Computed values

[r2SCAN+rVV10] Ge-alloyed polar Pca2₁ ZrO₂ with Ge on 6.25% of cation sites, epitaxial constraint: polar phase (111), biaxial strain +2%, orientation of lowest energy for this phase, 1 SQS, Zr₃₀Ge₂O₆₄ (remark: the best-oriented polar phase is strongly distorted): CN_eff(Ge) = 5.5, mean Ge bond length = 1.915 Å, CN_eff(Zr) = 6.3, mean Zr bond length = 2.136 Å, CN_eff(O) = 3.1, mean O bond length = 2.116 Å
[r2SCAN+rVV10] monoclinic (P21/c) Hf0.5Zr0.5O2 with Ge on 6.25% of the cation sites, clamped to the polar phase's (001) plane at +1% biaxial strain, in its own lowest orientation, one quasi-random Hf15Zr15Ge2O64 cell: CN_eff(Ge) = 5.6, mean Ge bond length = 1.921 Å, CN_eff(Hf) = 6.6, mean Hf bond length = 2.116 Å, CN_eff(Zr) = 6.5, mean Zr bond length = 2.124 Å